Calculated properties

crystal; symmetry; theory; magnetization M [Bohr magnetons per atom]
lutetium iron antimonide (Lu6FeSb2); P-62m; DFT (PBEsol); 0.00
lead hafnium fluoride (PbHfF6); R-3; DFT (r2SCAN); 0.00
LiPt2Cu; R3m; DFT (r2SCAN); 0.00
lithium scandium fluoride (Li4ScF7); F-43m; DFT (r2SCAN); 0.00
wurtz-kesterite Li2ZnSnSe4; -; r2SCAN+rVV10; 0.00
potassium silver sulfide (KAg3S2); P-3m1; DFT (r2SCAN); 0.00
lithium vanadium oxide (Li3VO4); P6_3mc; DFT (r2SCAN); 0.00
lanthanum silicide (La3Si4); Immm; DFT (PBEsol); 0.00
cubic AgNbO3; -; DFT (r2SCAN); 0.00
LuInSn2 intermetallic; P4/mmm; r2SCAN+rVV10; 0.00
palladium platinum aluminum silicide (Pd3PtAl3Si); R3; DFT (r2SCAN); 0.00
LaTe2; P21/c; DFT (r2SCAN); 0.00
MgZr2Re; Fm-3m; DFT (PBE); 0.00
thallium indium iodide (TlInI2); Amm2; r2SCAN+rVV10; 0.00
Ba4O3(O2); P4mm; DFT (PBEsol); 0.00
lutetium selenide (LuSe3); Cmcm; DFT (PBE); 0.00
lutetium gallium oxide (Lu3GaO6); Cmc2_1; DFT (r2SCAN); 0.00
KNb2O5; Cmmm; DFT (r2SCAN); 0.00
NaBO2; P21/c; DFT (PBEsol); 0.00
mercury zinc sulfide (HgZnS2); Pmc2_1; r2SCAN+rVV10; 0.00
BiCdO2I; Cmc2_1; vdW-DF3-opt2; 0.00
sodium lithium niobium oxide (NaLiNb2O6); R3; DFT (r2SCAN); 0.00
strontium platinum nitride (SrPtN); P4/mmm; DFT (PBE); 0.00
LiSn2; P4/mmm; DFT (PBEsol); 0.00
cesium palladium mercury oxide (CsPd3HgO2); R-3m; DFT (r2SCAN); 0.00
Rh3Sn2 intermetallic; P-6m2; DFT (r2SCAN); 0.00
Rb2BrF3; C2/m; r2SCAN+rVV10; 0.00
Ba5Cd2Ga3Pb intermetallic; P-6m2; DFT (r2SCAN); 0.00
cesium gallium hydride (CsGaH4); P4_2/nmc; DFT (r2SCAN); 0.00
Zn2P2O7; C2/c; r2SCAN+rVV10; 0.00
barium gallium hydride (BaGaH5); F-43m; DFT (r2SCAN); 0.00
cubic perovskite KMgH3; -; rev-vdW-DF2; 0.00